Calculated properties

ZrAuAg (No. 107) | HSE06 hybrid DFT | volume: 18.7 Å³/atom
Ba₂YAgO₄ (No. 123) | r2SCAN meta-GGA | volume: 20.1 Å³/atom
BaRh₃Zn₂ (No. 191), (0001) in-plane biaxial strain of -1.2% | r2SCAN meta-GGA | volume: 17.8 Å³/atom
NbAu (No. 123) | MACE-MPA-0 (machine-learned potential) | volume: 17.6 Å³/atom
Cd2SSe (P4/mmm) | PET-OMAD-S (machine-learned potential) | volume: 21.1 Å³/atom
BeCd₆S₇ (No. 160) | PET-OMat-S (machine-learned potential) | volume: 24.5 Å³/atom
RuInF₆ (No. 166) | optPBE-vdW (remark: not the ground state) | volume: 15.7 Å³/atom
CrCu₃ (No. 139) | r2SCAN meta-GGA | volume: 12.4 Å³/atom